rhombohedral GeBO3 in R-3, #148 | HSE06, of the electrons alone, at long wavelengths | Δn 0.073 | index of refraction 1.974
tetragonal La-Ag-Al compound LaAg8Al4 in I4/mmm, #139, (001) face | r2SCAN | E_vac − EF 4.06 eV
rhombohedral bismuth indium telluride BiIn2Te4 in R-3m, #166 | optB86b-vdW | volume per atom 32.2 Å3/atom
rhombohedral TlSbSiO5 in R-3, #148 | r2SCAN+rVV10 | net magnetic moment μ 0.00 μB/atom
cubic Na-Sr-Hg-Bi compound NaSrHgBi in F-43m, #216, temperature: 300, bands: hse06, carriers: holes, doping: 19 | phonons at Γ and the response to a field (r2SCAN+rVV10) | εs (AMSET input) 34.0 | effective POP energy 12 meV
orthorhombic Mg2NbO2F3 in Pnma, #62 | r2SCAN | density 4.32 g/cm^3 | ΔE vs. competing phases 83 meV per atom | atomization energy per atom 5.55 eV atom⁻¹
monoclinic lithium copper fluoride LiCuF4 in P21/c, #14 | r2SCAN | net magnetic moment μ 0.00 μB/atom
orthorhombic molybdenum iodide MoI3 in Pmmn, #59 | an independent-particle absorption spectrum (r2SCAN+rVV10, shifted to HSE06's gap) | calculated optical absorption edge minus bandgap 0.16 eV | Δn at 589 nm 0.440 | refractive index n (λ = 589 nm) 2.69
tetragonal ordered Mg0.75Cd0.25Se0.125S0.875 in P-4m2, #115, (118) face | r2SCAN | surface energy per unit area 0.60 J/m2
monoclinic BaSr2Nb4O8Te in P21/m, #11, temperature: 300 | r2SCAN | κL along c at room temperature (r2SCAN-BTE) 1.55 W m-1 K-1
orthorhombic calcium thulium magnesium sulfide CaTm5MgS8 in Immm, #71, wavelength: 555, thickness: 200 | PBEsol, from the optical spectrum | Drude plasma energy ħω_p 4.32 eV
trigonal silver scandium selenide AgScSe2 in P-3m1, #164, carriers: holes | PBEsol, with the gap widened to HSE06's | high-frequency dielectric constant with the band gap corrected to the HSE06 value 10.3 | static dielectric constant ε0 with a scissor correction to the HSE06 gap 29.9
tetragonal CaY3O2N2 in I4/mmm, #139 | r2SCAN | reflectance difference between polarizations at 633 nm 1 points | mean imaginary relative permittivity ε″ due to interband transitions in the 800–2500 nm range 2.2 | average 700–1350 nm optical absorption per particle volume for a small spherical nanoparticle in water 43.7 μm² per μm³ | average 400–700 nm optical absorption per particle volume for a small spherical nanoparticle in water 5.4 μm² per μm³
cubic Fe-Co-Ru compound Fe2CoRu in Fm-3m, #225 | r2SCAN | density 9.08 g/cm^3 | ΔE vs. competing phases 55 meV per atom | atomization energy per atom 5.16 eV atom⁻¹ | N(EF) 0.14 per eV per atom
LaAgOS in P4/nmm | TASK | calculated smallest vertical gap minus fundamental gap at the TASK level 0.00 eV
orthorhombic plutonium vanadium oxide PuV4O12 in Pbcn, #60 | r2SCAN (remark: the magnetic order is undecided) | net magnetic moment μ 0.24 μB/atom
WMo(BO3)2 in R-3, temperature: 300, grain: 20, mass of: Mo, mass: 183.8 | Boltzmann equation in r2SCAN+U, with Mo's mass set to 183.8 (remark: without scattering by spins) | r2SCAN+U phonon thermal conductivity in the b direction at room temperature from the Boltzmann transport equation with one element's atomic mass changed 35.07 W m-1 K-1 | c-axis lattice thermal conductivity at room temperature from the Boltzmann transport equation in r2SCAN+U with the atomic mass of one element modified 31.32 W m-1 K-1 | r2SCAN+U mean phonon thermal conductivity κph from the Boltzmann transport equation for 20 nm grains at room temperature with the mass of one atomic species altered 7.53 W m-1 K-1
monoclinic RbTlEr4Ta2W4O24 in P2, #3 | PBE0 | volume per atom 13.3 Å3/atom
rhombohedral Y-Os-In compound Y2Os3In in R-3m, #166, (0001) face | r2SCAN | surface energy per unit area 1.18 J/m2
tetragonal LuTh2Si6C2N9 in P4bm, #100 | r2SCAN | compression modulus 146 GPa
tetragonal Zn4SbTe2I in I-42m, #121, temperature: 900, bands: hse06, carriers: electrons, doping: 19 | r2SCAN's bands fitted to HSE06's (with spin-orbit coupling) | input bandgap (HSE06+SOC) 1.84 eV
monoclinic nickel germanide Ni3Ge4 in C2/m, #12, (310) face, spin-restricted | r2SCAN | surface energy per unit area 1.16 J/m2
Ni10Si2AsO16 in R-3m | r2SCAN+U | E_f -1.60 eV atom⁻¹
hexagonal samarium nickel arsenide Sm6Ni15As10 in P63/m, #176 | r2SCAN+rVV10 | volume per atom 15.4 Å3/atom